First-principles data

- Sc2Pd4ZnIn (R-3m): DFT-r2SCAN (remark: metallic, and in good metals electrons carry most of the heat) Pugh ratio (K/G) 3.70, v_l 4.56 km/s, v_t 2.03 km/s, average elastic wave velocity v_m 2.30 km/s, T_Debye 268 K, lower limit of lattice thermal conductivity 0.74 W/mK
- Ba6PdPtAu (P-31c): DFT-r2SCAN ρλ figure of merit along the worst transport axis 45.7 ×10⁻¹⁶ Ω m²
- Y6In2Ga (P-62m, #189): DFT-r2SCAN logarithmic derivative of the magnetic moment with respect to volume 0.03, hydrostatic bulk modulus 55.7 GPa
- Mg2Pt3Si5 (Cmc2_1, #36): DFT-r2SCAN ρλ figure of merit along the worst transport axis 59.1 ×10⁻¹⁶ Ω m²